First-principles data

| compound | symmetry | method | result |
|---|---|---|---|
| Rb₂Ce₂S₅ | Cmce | r2SCAN+rVV10 shifted to the HSE06 gap | refractive index n along [100] at λ = 589 nm 2.64; RI at 589 nm (along b) 3.09; c-axis refractive index at 589 nm 3.13 |
| CaCdO2 | P4/mmm | r2SCAN shifted to the HSE06 gap | RI at 589 nm (polarization ⊥ c) 2.13; c-axis refractive index at 589 nm 2.14 |
| Ag₂CdGeS₄ | Pmn2₁ | r2SCAN shifted to the HSE06 gap | refractive index n along [100] at λ = 589 nm 2.56; RI at 589 nm (along b) 2.77; c-axis refractive index at 589 nm 2.77 |
| PbSc2S4 | Pnma | r2SCAN shifted to the HSE06 gap | refractive index n along [100] at λ = 589 nm 3.06; RI at 589 nm (along b) 3.09; c-axis refractive index at 589 nm 3.12 |
| C8H20N2O2S | C2/c | r2SCAN+rVV10 shifted to the HSE06 gap | RI at 589 nm (along b) 1.57; n (λ = 589 nm, E at 45° to a) 1.57; refractive index (589 nm, 35° from c) 1.58 |
| CsLi2(SH)3 | P21/m | r2SCAN shifted to the HSE06 gap | RI at 589 nm (along b) 1.79; refractive index (589 nm, 8° from c) 1.81; refractive index (589 nm, nearly ⊥ bc plane) 1.85 |
| Cs₂MoC₂O₄S₅ | Pna2₁ | r2SCAN shifted to the HSE06 gap | refractive index n along [100] at λ = 589 nm 2.15; RI at 589 nm (along b) 2.06; c-axis refractive index at 589 nm 2.15 |
| Na₂MgMn₂O₆ | C2/m | r2SCAN+U shifted to the HSE06 gap | n(589 nm, E ⊥ ab) 1.97; RI at 589 nm (along b) 2.24; refractive index n along [100] at λ = 589 nm 2.24 |
| KSrAs | Pnma | r2SCAN+rVV10 shifted to the HSE06 gap | refractive index n along [100] at λ = 589 nm 3.01; RI at 589 nm (along b) 2.77; c-axis refractive index at 589 nm 2.77 |
| Ba₃V₂Se₈ | R3̄m | r2SCAN+rVV10 shifted to the HSE06 gap | RI at 589 nm (polarization ⊥ c) 3.38; c-axis refractive index at 589 nm 3.70 |
| Co3IrSb12 | R-3 | r2SCAN shifted to the HSE06 gap + SOC | RI at 589 nm (polarization ⊥ c) 5.69; c-axis refractive index at 589 nm 5.80 |
| La4N2Te3 | Pnma | r2SCAN+rVV10 shifted to the HSE06 gap | refractive index n along [100] at λ = 589 nm 3.14; RI at 589 nm (along b) 3.33; c-axis refractive index at 589 nm 3.15 |